First-principles data

Er2Cr2Mn2Ge5 (C2/c) / GGA-PBE / heat of formation -0.30 eV per atom
TiBiMn2O6 (R3) / WC (remark: doubtful: it includes the strain energy of another functional's geometry) / heat of formation -1.90 eV per atom
Ru2MoSi6 (Immm) / PET-OMat-S (machine-learned potential) / heat of formation -0.32 eV per atom
NiW2 (Fm-3m) / RPBE / heat of formation 0.84 eV per atom